r2SCAN meta-GGA predicts that wurtzite Ga₀.₇₅Sc₀.₂₅N containing 2.08 at.% lutetium relative to total cations (σ = 0, single SQS configuration, Ga₃₅Sc₁₂LuN₄₈) (remark: not checked against measurements) has a basal-plane static dielectric constant at fixed strain of 10.53 and an ε_33^S (static) of 12.73.
rev-vdW-DF2 on r2SCAN+rVV10 geometries predicts that the reaction Si-C + NH3 → Si-NH2 + H-C of one molecule with one Si-C bond in a-SiC:H with 42 at.% H (modeled as Si₄₀C₄₄H₆₀) (at one 1.91 Å bond picked for a low transition state and for a low product, with the attacked Si bonded to 1 H and 3 C, and the leaving C to 1 H and 3 Si at angles of 101°, 103° and 131° to the bond) (remark: the same calculation in r2SCAN+rVV10 missed its lab check on reaction energies; the glass is a bond-switching model) has a net reaction energy E_rxn (reference: molecule in vacuum and empty glass matrix, negative values favorable) of -0.97 eV.
HSE06 hybrid DFT gives a substitutional B impurity at the Si site adjacent to a Cu interstitial defect in α-quartz SiO₂ (charge +1, spin 1/2, about C1 symmetry, nucleus: Cu with 3 O at 1.84 to 2.00 Å and 1 B at 2.53 Å, part of the defect and with the most spin) (remark: not checked against measurements) a ⁶³Cu NQCC (eQV_zz/h) of 82.2 MHz and an asymmetry parameter η of 0.55.
HSE06-D3(BJ)//r2SCAN+rVV10 gives the etch step (*N)2(*NH)Si(OH) + H2O(g) → (*N)2Si(OH)2···*NH2 (H2O adding across the Si-N back bond (to *NH)) on β-phase Si₃N₄ (0001) surface functionalized with OH at 6.0 groups/nm² and NH at 6.0 groups/nm² (A_cell = 1.50 nm²) (remark: one edge is a state of the slab's back; the surface is metastable, as it has a lower form) a calculated electronic gap of the starting thin slab model, counting surface states of 5.02 eV, a vacuum-aligned HOMO level of the starting slab of -7.26 eV, a pre-reaction lowest unoccupied energy level of the slab with respect to vacuum of -2.24 eV, a calculated electronic gap of the thin slab model at the TS geometry, counting surface states of 5.01 eV and a calculated energy gap E_g of the thin slab with its surface states after reaction, before product desorption of 5.02 eV.
ωB97M-V without VV10//ωB97X-D3(BJ) predicts that gaseous Si(OH)4 (name: tetrahydroxysilane) (remark: not checked against measurements) has an electronic contribution to the mean static polarizability of 5.89 Å³.
r2SCAN with spin–orbit coupling + Boltzmann transport with a constant mean free path gives Nb4CoSi [P4/mcc] (r2SCAN structure) (remark: the same calculation in r2SCAN missed its lab check; a component's sign depends on the scattering that is assumed) an ordinary low-field Hall coefficient R_H for B ∥ a at 295 K (negative for electrons) of 2.98 ×10⁻¹⁰ m³/C, a low-field ordinary Hall coefficient R_H at 295 K for B ∥ c of 0.237 ×10⁻¹⁰ m³/C and a direction-averaged ordinary low-field Hall coefficient R_H at 295 K (negative for electrons) of 2.07 ×10⁻¹⁰ m³/C.
detailed balance with unit sticking on r2SCAN+rVV10//rev-vdW-DF2 predicts that cyclo[C(CH2CH3)(SiI3)CHCHCHCH] adsorbed on Si-terminated NiSi2(111) (remark: the same calculation in rev-vdW-DF2 missed its lab check on binding energies) has a log10 of the desorption rate constant in s⁻¹ at 200 °C of 7.6, a log10 of the desorption rate constant in s⁻¹ at 300 °C of 9.7 and a log10 of the desorption rate constant in s⁻¹ at 400 °C of 11.2.
DFT (PBEsol) gives polar orthorhombic (Pca21) HfO2 with Sn on 6.25% of the cation sites ((001) film at +2% biaxial strain, one quasi-random Hf30Sn2O64 cell, single domain, axis 1 the long one and 3 along the polarization as counted from fluorite) (remark: not checked against measurements) a piezoelectric stress coefficient e33 of -2.27 C/m2, a piezoelectric stress coefficient e31 of -3.54 C/m2, a piezoelectric stress coefficient e32 of -2.01 C/m2, a piezoelectric stress coefficient e15 of -0.65 C/m2 and a piezoelectric stress coefficient e24 of 0.41 C/m2.
LAK on r2SCAN geometries predicts that a Zn atom (bonded to 4 O at 1.90 to 2.03 Å) in indium zinc oxide (amorphous, 1 In per 1 Zn) (no defects, quench #1) (remark: such values missed their lab check; a learned potential made the glass) has a C_Q(⁶⁷Zn) of -22.0 MHz.
r2SCAN+rVV10 gives Ni on Te's site in free-standing monolayer 2H-MoTe2 (remark: a lower bound, as the guest's own compounds aren't counted; not checked against measurements) a formation energy at q = 0 under molybdenum-rich conditions with face-centered cubic nickel as the Ni source of 2.70 eV and a formation energy at q = 0 under tellurium-rich conditions with face-centered cubic nickel as the Ni source of 3.04 eV.
detailed balance with unit sticking on optB88-vdW//rev-vdW-DF2 predicts that AlH2(N(CH3)2) adsorbed on Al/Sc-terminated Al3Sc(111) (remark: the same calculation in rev-vdW-DF2 missed its lab check on binding energies) has a log10 of the desorption rate constant in s⁻¹ at 200 °C of -3.3, a log10 of the desorption rate constant in s⁻¹ at 300 °C of 0.4 and a log10 of the desorption rate constant in s⁻¹ at 400 °C of 2.9.
PBEsol ΔSCF on r2SCAN+rVV10 geometries gives an N atom (bonded to 2 C and Zr, and to Ga of the surface) of intact adsorbed Zr(NMe2)4 on bare amorphous InGaZnO4 (coverage 0.86 per nm²) (remark: not checked against measurements; one small patch, and a learned potential made the glass; partly dissociated, with a bond stretched by over 18%) a N 1s core-level shift relative to N bonded to 2 C and Zr in gas-phase Zr(NMe2)4 of 1.11 eV.
HSE06 on r2SCAN+rVV10 geometries gives a freestanding (001)-oriented monoclinic Hf₀.₅Zr₀.₅O₂ (P21/c) thin film with a thickness of 6 cation layers (Hf and Zr occupying alternate planes, -3% equibiaxial strain, adsorbate-free) (remark: not checked against measurements; the k-mesh can miss a band edge) an electron affinity (EA) from the bulk conduction band minimum, higher-vacuum-level face of 3.13 eV and an electron affinity χ of the lower-E_vac face, referenced to the bulk conduction band minimum of 3.03 eV.
ωB97M-V/C-PCM//B3LYP-D4 predicts that the reaction of the F⁻ anion with the silicon nitride model compound Si(NH₂)F₂-NHSiH₃ to break the Si–N bond under aqueous conditions (with 3 extra explicit water molecules and 1 M etchant, via an associative route other than the lowest route identified) (remark: this method missed its lab check; ωB97M-V's Si-N barriers are far below those from measured etch rates) has an effective activation Gibbs energy at 25 °C (maximum rise above the lowest preceding minimum, reactants included) of 64.1 kJ/mol.
r2SCAN-D4/SMD//B3LYP-D4 predicts that the aqueous SiF₃-F + H₃PO₄ reaction (Si-F cleavage) (with 3 extra explicit water molecules and 1 M etchant, via an associative route) (remark: this method missed its lab check) has a Gibbs free energy of the product complex relative to the separated reactants at 25 °C of 10.9 kJ/mol.
B3LYP-D4/C-PCM gives the fifth transition state in the aqueous cleavage of the Si-O bond of Si(NH2)3-OSiH3 (a cluster model of silicon oxynitride) by acid hydrolysis with H3O⁺ (3 further explicit waters, etchant at 1 mol/L, associative path; at this point: Si-O breaks) a r(Si–O_leaving) of 2.532 Å and an imaginary frequency magnitude of 66 cm-1.